* α-Al2O3 (space group R-3c), interstitial H next to interstitial H, in its lowest form at each charge: r2SCAN (remark: not checked against measurements) P_min (q = +2, EF at VBM), lowest principal value of the elastic dipole tensor Pij (P > 0 for expansion) 4.0 eV, second-largest principal value of the elastic dipole tensor Pij at q = +2 with the Fermi level at the valence band edge (positive sign for expansion) 6.4 eV, highest elastic dipole principal value for the defect with charge +2, Fermi level at the top of the valence band (expansion positive) 28.3 eV
* 3C-SiC (space group F-43m), O on C's site next to a vacancy of C, in its lowest form at each charge: DD-r2SCAN (remark: not checked against measurements) lowest principal elastic dipole moment at charge 0 (positive sign: defect expands the lattice) -27.2 eV, intermediate eigenvalue of the elastic dipole tensor in charge state 0 (positive for lattice expansion) 4.4 eV, largest principal value of the elastic dipole tensor in charge state 0 (positive for lattice expansion) 16.2 eV